formula  space group  case  method  remark  result  expt.
ordered Sr3Al1.5Ga0.5As4  #1  -  PET-OMAD-S+D3(BJ) (machine-learned potential)  -  G_Hill 29.76 GPa; Young's modulus E in the Hill approximation 74.61 GPa; Γ-point frequency of the computational cell's topmost phonon branch 358.4 1/cm; mixing energy relative to Sr3Ga2As4 and Sr3Al2As4 in the C2/c structure -0.423 meV per atom; Poisson's ratio from the Hill-averaged bulk and shear moduli 0.254; longitudinal wave velocity of the polycrystalline aggregate 4.391 km/s  -
FePd2Ni5  #139  neutral Ni-site vacancy (VNi) (next to 4 Fe and 8 Ni), 32-atom cell  HSE06 hybrid DFT  doubtful: the run may have ended in a false, metastable or unconverged electronic or spin state  N(E) within ~0.4 eV of E_F 0.330 states/eV per atom; DOS spin polarization near E_F -25.91 %; total spin moment m_s of the cell 31.41 μ_B; maximum site-projected spin moment 3.459 μ_B  -
Cs2SrMgBi2  #115  neutral interstitial Bi (Bi_i), 24-atom cell  WC  -  computed largest energy gap near the Fermi level 0.239 eV; computed HOMO-LUMO gap 0.000 eV  -
Ti3FeRh2  P4/mmm  (101) surface, 8.4 Å film  HSE06 hybrid DFT  -  N(E) within ~0.2 eV of E_F 0.423 states/eV per atom  -
CsCuS(100)  #63  7.9 Å film  HSE06 hybrid DFT  -  ionization potential (IP) 3.38 eV  -
HfNiAuAl(10-10)  #164  11.0 Å film  r2SCAN+rVV10  -  N(E) within ~0.2 eV of E_F 0.579 states/eV per atom  -
Sc2Se3  #12  -  r2SCAN meta-GGA  -  a-axis lattice constant 6.678 Å; unit-cell parameter b 11.56 Å; cell parameter along the c axis 6.674 Å  -
VRu3  #221  -  PET-OMat-S (machine-learned potential)  -  V/N 13.7 Å3/atom  -
CsTeSe3(001)  #14  6.5 Å film  r2SCAN+D3(BJ)  -  surface energy per unit area 0.27 J m⁻²  -
Ti3TaW4  Cmm2  (100) surface, 4.7 Å film  optB88-vdW  -  work function φ 3.77 eV  -
Nb5W3  P4/mmm  -  HSE06 hybrid DFT  doubtful: it includes the strain energy of another functional's geometry  ΔE_f -0.03 eV per atom  -
ScHfPd6  #123  Ni at the Pd position (NiPd) (next to 4 Hf and 8 Pd), 1 in 24  r2SCAN+rVV10  doubtful: the average over energy may be far from the value at the Fermi level itself, and can even change the other way  N(E) within ~0.4 eV of E_F 0.354 states/eV per atom  -
Nb  #194  Mo substitutional (MoNb) (16-fold site), 1 in 36  optB88-vdW  -  N(E) within ~0.4 eV of E_F 0.880 states/eV per atom  -
MgPt2Si2(010)  #12  13.7 Å film  r2SCAN meta-GGA  -  N(E) within ~0.2 eV of E_F 0.307 states/eV per atom  -
Nb4W2C5  #5  P at the C position (PC) (site 4 of 5), 1 in 15  DFT (PBEsol)  -  N(E) within ~0.4 eV of E_F 0.430 states/eV per atom  -
B-type Sc2O3  C2/m  Cu substituting for Sc (site 2 of 3), 1 in 12  HSE06 hybrid DFT  -  computed largest energy gap near the Fermi level 2.689 eV; computed HOMO-LUMO gap 2.484 eV  undoped Sc2O3 (Ia-3): band gap 5.9 eV (single crystal)
Ta4Ga2N(010)  #55  14.7 Å film  rev-vdW-DF2  doubtful: it includes the strain energy of another functional's geometry  surface energy per unit area 2.93 J m⁻²  -
ZrMo3C2N2(010)  #12  7.4 Å film  HSE06 hybrid DFT  -  work function φ 3.59 eV  -
Ga6Al2P3As5  Pm  neutral As vacancy (site 2 of 5), 32-atom cell  r2SCAN meta-GGA  doubtful: the moment doesn't fit the electron count, so bands are partly filled on this k-mesh  computed HOMO-LUMO gap 0.000 eV  -
InBi3Te4  I4/mmm  -  BEEF-vdW  doubtful  N(E) within ~0.4 eV of E_F 0.507 states/eV per atom  -
trirutile Li2TiF6  -  O at the F position (OF) (site 1 of 2), 8.33% O  DD-r2SCANH  -  computed largest energy gap near the Fermi level 6.705 eV; computed HOMO-LUMO gap 6.705 eV; total spin moment m_s of the cell 1 μ_B; maximum site-projected spin moment 0.774 μ_B  -
Ta4NbVN6  P-6  neutral V-on-Ta antisite (site 3 of 3), 36-atom cell  optB86b-vdW  -  N(E) within ~0.4 eV of E_F 0.215 states/eV per atom  -
Pd8Au3(001)  #12  9.7 Å film  HSE06 hybrid DFT  -  computed band gap 0.00 eV  -
PrSn3  -  (111) thin film, about 8 Å thick  DFT-LDA  -  DOS spin polarization near E_F 85.40 %; maximum site-projected spin moment 2.118 μ_B  -
PtAuAg2  #166  -  DFT (PBEsol)  -  V/N 16.1 Å3/atom  -
V4InC2As  P-6m2  (11-20) surface, 7.6 Å film  HSE06 hybrid DFT  doubtful: it includes the strain energy of another functional's geometry  surface energy per unit area 2.36 J m⁻²  -
Mg2InCr3S8  R-3m  -  SCAN  not the ground state  computed largest energy gap near the Fermi level 1.429 eV; computed HOMO-LUMO gap 1.429 eV  -
rock-salt UAs(001)  -  11.4 Å film  r2SCAN+SOC  -  N(E) within ~0.2 eV of E_F 1.623 states/eV per atom; maximum site-projected spin moment 2.343 μ_B; highest atom-resolved orbital moment m_L in absolute value 1.849 μ_B  -
Rb3K3Cd6As5P  #157  -  PET-OMat-S (machine-learned potential)  -  shear sound speed (polycrystalline) 1.962 km/s; θ_D^el 203.5 K  -
Au4Cu3  #139  -  DFT (PBEsol)  -  V/N 14.6 Å3/atom  -
Hf2Zr2Ni3As8  P-4m2  Pb substituting for As (site 4 of 4), 12.5% Pb  HSE06 hybrid DFT  -  N(E) within ~0.4 eV of E_F 0.349 states/eV per atom  -
Ag2CuAl2(11-20)  #160  4.3 Å film  SevenNet-l3i5 (machine-learned potential)  -  surface energy per unit area 1.03 J m⁻²  -